partially F-terminated AlN(0001) (three F to every four top Al atoms), Cl atom (bonded to Hf; one of 2 alike) of intact adsorbed HfCl4, adsorbed at a surface density of 1.00 × 10¹⁴ per cm²
functional: r²SCAN on r²SCAN+rVV10 geometries
remark: the slab has an unscreened polarization field; a bond of the surface opens
ground-state Bader charge of Cl: -0.53 e
Cl Bader charge (core-hole state, incl. hole charge): 0.15 e
Bader electrons gained by the adsorbate upon core-hole creation (overestimates the charge transfer): 0.14

gaseous trichlorooxovanadium (VOCl3), Cl atom (bonded to V; one of 3 alike), isolated, in vacuum
functional: r²SCAN on r²SCAN+rVV10 geometries
ground-state Bader charge of Cl: -0.44 e
Cl Bader charge (core-hole state, incl. hole charge): 0.16 e